According to r2SCAN meta-GGA, C solutes at the asymmetric Σ75 52.2° (3 -4 0)/(2 -11 10) interface in fcc Rh (most stable arrangement found, 1.85 solute atoms per nm²) has a minimum C-Rh internuclear distance of 1.92 Å, a mean QTAIM charge of the C solute atoms of -0.51 e and a mean Voronoi cell volume of solute C of 9.9 Å3.